hydroxylated α-Al₂O₃(0001) surface with 15.3 bridging OH groups per nm², ordered monolayer of the silanetriol C12H28O3Si (O-H* + R-Si(OH)3 → O-Si(OH)2R* + H2O, R = dodecyl) / rev-vdW-DF2 (remark: this kind of calculation missed its lab check; the silanes aren't cross-linked) / energetically most favourable coverage on a per-molecule basis, of 3.41 and 5.11: 3.41 molecules/nm²
amorphous Ta₂O₅ with 4.7×10¹⁴ OH/cm², reaction Hf(OiPr)4 → Hf(OiPr)3* + OiPr* (Hf(OiPr)4 = tetraisopropoxohafnium), 1.27 nm² cell, gas at 10 Pa / transition-state theory on HSE06-D3(BJ)//r2SCAN+rVV10 (remark: r2SCAN+rVV10 missed its lab check on sticking probabilities; crowded by its periodic images; one patch of a glass that a learned potential made; the adsorbed molecule has a nearly broken bond; the product can fall back, so it assumes a further step that takes 1 s; the saddle may be that of another motion; the slab has a lower form; with estimated vibrations) / base-10 logarithm of the per-site net rate in s⁻¹ at 150 °C, assuming no competing reactions: 4.1 / base-10 logarithm of the per-site net rate in s⁻¹ at 250 °C, assuming no competing reactions: 4.1 / base-10 logarithm of the per-site net rate in s⁻¹ at 350 °C, assuming no competing reactions: 4.0 / base-10 logarithm of the per-site net rate in s⁻¹ at 450 °C, assuming no competing reactions: 3.1
Si, point defect Hfᵢ, charge 0, spin 1, about C3v symmetry, nucleus: Si with 4 Si at 2.33 to 2.48 Å and 1 Hf at 2.82 Å, 2.82 Å from the atom with the most spin, mean of 3 alike / r2SCAN on HSE06 geometries (remark: the ground state is unsure; sensitive to the k-mesh) / Voronoi spin population of the atom: 0.071 electrons
Mo (Im-3m), free-standing 1.26 nm diameter [100] nanowire, 25 atoms per repeat, 300 K, current along the wire, by projection on atomic spheres / r²SCAN / proportion of the total ballistic conductance G_bal on atoms with reduced coordination: 76.0 %